V_O near the SiO2/4H-SiC(1-100) interface, z = 1.2 Å into a-SiO2 (z = 0 at interface 2), bonding neighbors: 2 Si by DFT-HSE06 (remark: one site in one model) → net spin moment (charge state 0) 0.00 μB, shortest distance across the vacancy, Si-Si (charge state 0) 2.53 Å